DFT results

HSE12 predicts that Se_{O} in a sheet of LaOAt (1 in every 8 substituted) has an electron affinity of 2.31 eV.
r2SCAN meta-GGA predicts that the (001) facet of tetragonal NbTl2CsTe4 (I-42m) (9.0-Å-thick slab) has an electron affinity of 3.50 eV.
r2SCAN meta-GGA gives the (10-10) facet of β-Be3N2 (9.8-Å-thick slab) an electron affinity of 1.88 eV.
r2SCAN meta-GGA predicts that the (10-11) facet of trigonal Mg2CaP2O8 (P-3) (7.7-Å-thick slab) has an electron affinity of 1.74 eV.
HSE12s gives the (010) facet of orthorhombic Zn3Sr2O5 (Immm) (4.2-Å-thick slab) an electron affinity of 2.40 eV.
DFT-LDA gives the (110) surface of Pb3SnS2Se2 (P4/mmm) (8.9 Å film) an electron affinity of 3.87 eV.
HISS predicts that Cl substituting for S in a sheet of SrS2O6 (25% Cl) (remark: doubtful) has an electron affinity of 4.71 eV.
v2-sregTM predicts that the (100) facet of tetragonal RuSrSb2 (P4/nmm) (4.4-Å-thick slab) has an electron affinity of 4.05 eV.
OFR2 predicts that an ultrathin sheet of orthorhombic P2S3 (Pmn2_1) (number of layers: 1) has an electron affinity of 3.39 eV.
mTASK gives an ultrathin sheet of orthorhombic ordered InSe0.5S0.5 (Imm2) (number of layers: 1) an electron affinity of 3.47 eV.
rVV10 predicts that an ultrathin sheet of monoclinic TlCaBr3 (P2_1/m) (2 monolayers) has an electron affinity of 2.89 eV.
r2SCAN+D3(BJ) gives a sheet of Zr2TiS6 (C2/m) (1 layer) an electron affinity of 5.61 eV.
r2SCAN+rVV10 predicts that an ultrathin sheet of monoclinic VMg2I6 (C2/m) (2 monolayers) has an electron affinity of 3.12 eV.
r2SCAN meta-GGA gives a slab model of the (010) surface of GaNaO2 (ca. 7 Å thick, outermost sodium exchanged for silver) an electron affinity of 4.49 eV.
HSE06 hybrid DFT gives the (010) facet of monoclinic NbInSr2O6 (P2_1/c) (11.5-Å-thick slab) an electron affinity of 2.50 eV.
DFT-LDA gives the (010) facet of orthorhombic VBiO4 (17.8-Å-thick slab) an electron affinity of 5.18 eV.
r2SCAN meta-GGA gives the (100) facet of tetragonal Cu2BeBr4 (I-42m) (14.0-Å-thick slab) an electron affinity of 3.18 eV.
SCAN+rVV10 predicts that the (110) surface of SrPdTe (I41md) (4.7 Å film) has an electron affinity of 3.25 eV.
HSE06 hybrid DFT predicts that the (010) facet of monoclinic ordered GaP0.6As0.4 (Cm) (7.8-Å-thick slab) has an electron affinity of 3.86 eV.
HSE06 hybrid DFT gives the (110) surface of SrSbO2Cl (P21/m) (10.5 Å film) an electron affinity of 2.39 eV.
DFT (PBEsol) gives the (010) facet of monoclinic Zn3CdS2Se2 (Cm) (5.9-Å-thick slab) an electron affinity of 3.82 eV.
HSE06 hybrid DFT gives the (100) facet of tetragonal Ag2MgSiS4 (I-42m) (11.0-Å-thick slab) an electron affinity of 4.35 eV.
HSE06 hybrid DFT predicts that an ultrathin sheet of PtSn2HfSe8 has an electron affinity of 4.67 eV.
HSE06 hybrid DFT predicts that the (010) surface of Cd5S3SeTe (Imm2) (4.3 Å film) has an electron affinity of 3.41 eV.
r2SCAN+D3(BJ) gives the (11-20) facet of trigonal PbMg2S3 (P-3m1) (9.5-Å-thick slab) an electron affinity of 3.46 eV.
TASK gives the (11-20) facet of trigonal GaIn2PSb2 (P3m1) (8.7-Å-thick slab) an electron affinity of 3.41 eV.
DFT (PBEsol) predicts that the (100) facet of tetragonal PbO2 (I4/m) (11.2-Å-thick slab) has an electron affinity of 7.13 eV.
r2SCAN meta-GGA gives Se_{F} in a sheet of UO2F2 (1 in every 14 substituted) (remark: doubtful: the result may have an error that comes from the set-up or the analysis) an electron affinity of 7.27 eV.
r2SCAN+SOC gives the (010) surface of Ba5SnS6 (C2/m) (6.6 Å film) an electron affinity of 1.79 eV.
HSE06 hybrid DFT predicts that the (11-20) surface of Ga3BN2P2 (P3m1) (6.7 Å film) has an electron affinity of 3.64 eV.
HSE06 hybrid DFT predicts that the (110) facet of wolframite-type MoFeO4 (P2/c) (3.6-Å-thick slab) (remark: doubtful) has an electron affinity of 5.06 eV.
SCAN gives the (010) facet of monoclinic ordered PbS0.25Se0.75 (C2/m) (10.7-Å-thick slab) an electron affinity of 4.23 eV.